crystal	functional	remark	result
MoCpN adsorbed on Mo(111)	RPBE//rev-vdW-DF2	the same calculation in rev-vdW-DF2 missed its lab check	E_f (vs. Mo(s), CH4(g), NH3(g), H2(g)) 4.76 eV
SiH2Br on Si-terminated NbSi2(10-12)	rev-vdW-DF2	this method missed its lab check; some starts fell apart, so it may be short-lived	formation energy referenced to gas-phase SiH4, HBr and H2 -1.84 eV